amorphous In-Ga-Zn-O (In:Ga:Zn = 5:1:3), Zn atom (bonded to 4 O at 1.94 to 2.04 Å), pristine structure from quench run 6; DFT (r2SCAN) (remark: such values missed their lab check; a learned potential made the glass); ⁶⁷Zn NMR quadrupolar coupling parameter C_Q 18.5 MHz; quadrupolar asymmetry 0.41